Calculated properties

DD-PBE0 on HSE06 geometries predicts that Ir on Hf's site in monoclinic HfO2 [P21/c] (charge +2, spin 3/2, about C1 symmetry, nucleus: Ir with 6 O at 1.86 to 2.01 Å, part of the defect and with the most spin) (remark: transition-metal guests' couplings missed their lab check; the ground state is unsure; much of the isotropic part may be the PAW potential's error; the PAW potential made test molecules' isotropic parts too large; the orbital term is left out, and may be large; the isotropic part lacks core polarization) has an isotropic ¹⁹³Ir hyperfine coupling a of -72.6 MHz.